At the PBEsol+SOC level, MoClI3 (space group P6_3mc) shows a net magnetization of 0.40 μ_B/atom. According to r2SCAN, MnCoAl4O8 (space group F-43m) (remark: not the ground state) has a net magnetization of 0.57 μ_B/atom. At the TASK level, AgCrP2S6 (space group P2/c) (remark: not the ground state) shows a net magnetization of 0.30 μ_B/atom. At the r2SCAN level, OsCuC5N6O (space group I4mm) shows a net magnetization of 0.07 μ_B/atom. According to LDA, MnSTe (space group P-6m2) (remark: not the ground state) has a net magnetization of 0.84 μ_B/atom. According to r2SCAN, La2MnZnAs2S2 (space group P-4m2) ((100) plane strained biaxially by -0.5%) has a net magnetization of 0.00 μ_B/atom. At the PBEsol level, MnPd3PtNi3 (space group P-4m2) (remark: doubtful) shows a net magnetization of 0.76 μ_B/atom. According to PBEsol, URh2Ge2 (space group I4/mmm) has a net magnetization of 0.00 μ_B/atom. According to HSE06, Mn2RuC6As6 (space group P-31m) (remark: not the ground state) has a net magnetization of 0.00 μ_B/atom. According to PBEsol, Cu2BiMnSe4 (space group I-42m) (same cell size and shape as Cu2InMnSe4) has a net magnetization of 0.50 μ_B/atom. According to HSE06, Sc4CoCu3 (space group P4/mmm) (biaxially strained by -3.6% in the (001) plane, cell otherwise fixed) (remark: doubtful) has a net magnetization of 0.07 μ_B/atom. At the MGGAC level, CsScMnI6 (space group P312) (+3% biaxial strain in the (0001) plane, other dimensions held) shows a net magnetization of 0.56 μ_B/atom. At the MS-PBEl level, Cs2KTiF6 (space group Fm-3m) shows a net magnetization of 0.10 μ_B/atom. At the WC level, Ti3Co2Cu (space group P-3m1) shows a net magnetization of 0.16 μ_B/atom. At the HSE06 level, MnS (space group P4_2/mnm) (pressure: 2.5 GPa) shows a net magnetization of 0.00 μ_B/atom. According to r2SCAN, PtNi7 (space group P-6m2) (biaxially strained by +2.4% in the (0001) plane, cell otherwise fixed) has a net magnetization of 0.74 μ_B/atom. According to LAK, rock-salt CoO (space group Fm-3m) ((110) plane strained biaxially by +1.6%) (remark: not the ground state) has a net magnetization of 1.50 μ_B/atom. According to mBEEF, UIr2 (space group Fd-3m) has a net magnetization of 0.51 μ_B/atom. According to r2SCAN, V2Mo2O7 (space group C2/m) has a net magnetization of 0.37 μ_B/atom. According to MGGAC, C4H24Cl2N8NiO8Se4 (space group P-1) has a net magnetization of 0.04 μ_B/atom. At the LC-ωPBE level, Ca2CuF8 (space group C2/m) shows a net magnetization of 0.09 μ_B/atom. According to HSEsol, Fe2TlTe3 (space group Cmcm) (collinear uudd ordering) has a net magnetization of 0.00 μ_B/atom. According to HSE06, VZrS2Se2 (space group C2/m) has a net magnetization of 0.18 μ_B/atom. According to r2SCAN+SOC, UMo4Al8 (space group I4/mmm) has a net magnetization of 0.10 μ_B/atom. At the PBEsol level, FeCdGe2As4 (space group I-4) shows a net magnetization of 0.36 μ_B/atom. At the optB86b-vdW+SOC level, HfTaFe4 (space group P-3m1) shows a net magnetization of 0.97 μ_B/atom. At the PBEsol level, CrAu3 (space group P63/mmc) (spins up-down-up-down) shows a net magnetization of 0.00 μ_B/atom. At the r2SCAN level, CuMoF6 (space group P6_3/mmc) shows a net magnetization of 0.12 μ_B/atom. According to PBEsol, CeScSi (space group I4/mmm) has a net magnetization of 0.35 μ_B/atom. At the PBEsol level, Ca2MnBiO6 (space group C2/m) (uniaxially strained by -1.6% along [010]) shows a net magnetization of 0.27 μ_B/atom. According to r2SCAN, VPt2Al4 (space group R-3m) (uniaxially strained by +1% along [1-100]) (remark: not the ground state) has a net magnetization of 0.00 μ_B/atom. At the PBEsol level, MnFe5Cd4 (space group P4/mmm) (same cell size and shape as MnFe5Ga4) shows a net magnetization of 1.02 μ_B/atom.